Calculated properties

monoclinic HfO2 (space group P2_1/c), Ca atom occupying a Hf lattice site paired with a Ta atom occupying a Hf lattice site, charge -2, spin 1/2, about C1 symmetry, nucleus: O with 1 Hf at 1.98 Å, 1 Ta at 1.99 Å and 1 Ca at 2.33 Å, 1.99 Å from the atom with the most spin / HSE06 / smallest-magnitude principal value of the ¹⁷O hyperfine tensor: -1.96 MHz / oxygen-17 hyperfine interaction tensor eigenvalue with the middle absolute value: 8.71 MHz / ¹⁷O HFC principal value Aii (greatest in magnitude): 9.88 MHz / core spin-polarisation contribution to A_iso(¹⁷O): 0.79 MHz
alpha-Al2O3 (space group R-3c), Na on Al's site, charge +1, spin 3/2, about C3 symmetry, nucleus: O with 4 Al at 1.87 to 2.03 Å, 2.17 Å from the atom with the most spin, mean of 3 alike / HSE06 (remark: the ground state is unsure) / smallest-magnitude principal value of the ¹⁷O hyperfine tensor: -0.68 MHz / oxygen-17 hyperfine interaction tensor eigenvalue with the middle absolute value: -0.76 MHz / ¹⁷O HFC principal value Aii (greatest in magnitude): -51.6 MHz / core spin-polarisation contribution to A_iso(¹⁷O): 14.1 MHz
m-ZrO2, F atom occupying an O lattice site paired with a Ge atom occupying a Zr lattice site, charge 0, spin 1/2, on the O site with 3 Zr at a mean 2.09 Å, about C1 symmetry, nucleus: O with 1 Ge at 1.92 Å and 2 Zr at 2.09 to 2.11 Å, 1.92 Å from the atom with the most spin / HSE06 (remark: this charge is never the stable one) / smallest-magnitude principal value of the ¹⁷O hyperfine tensor: -24.0 MHz / oxygen-17 hyperfine interaction tensor eigenvalue with the middle absolute value: -24.1 MHz / ¹⁷O HFC principal value Aii (greatest in magnitude): -63.2 MHz / core spin-polarisation contribution to A_iso(¹⁷O): 10.5 MHz